Computed values

| compound | space group | theory | remark | result |
|---|---|---|---|---|
| monoclinic In<sub>2</sub>GaAlTe<sub>4</sub> | C2 | MN15-L | - | m<sub>h</sub>* (harmonic average over directions) 0.619 m_0 |
| SnPb4S2Te3 | Cm | r²SCAN-L | doubtful | m<sub>h</sub>* (harmonic average over directions) 0.207 m_0 |
| triclinic BaAg<sub>2</sub>SiS<sub>3</sub>Se | P1 | r²SCAN | - | m<sub>h</sub>* (harmonic average over directions) 0.440 m_0 |
| monoclinic AuGaSeS | C2 | GGA-PBEsol | - | m<sub>h</sub>* (harmonic average over directions) 0.574 m_0; modulus of rigidity (Hill average) 10.11 GPa; Hill-averaged Young's modulus 27.42 GPa; Γ-point frequency of the computational cell's topmost phonon branch 356.2 cm-1; excess enthalpy over a mechanical mixture of I-42m AuGaSe<sub>2</sub> and I-42m AuGaS<sub>2</sub> -1.906 meV per atom; ν<sub>H</sub> 0.356 |
| rhombohedral CsRbCdSnCl<sub>6</sub> | R3 | GGA-PBEsol | - | m<sub>h</sub>* (harmonic average over directions) 0.648 m_0 |
| tetragonal Ti<sub>2</sub>Pt<sub>2</sub>PbSi | P-4m2 | vdW-DF-C09 | - | m<sub>h</sub>* (harmonic average over directions) 0.651 m_0 |
| rhombohedral Fr<sub>4</sub>ZnAs<sub>2</sub> | R-3m | SCAN | - | m<sub>h</sub>* (harmonic average over directions) 1.048 m_0 |
| cubic K<sub>2</sub>HfTeO<sub>6</sub> | Fm-3m | LDA | doubtful | m<sub>h</sub>* (harmonic average over directions) 1.389 m_0 |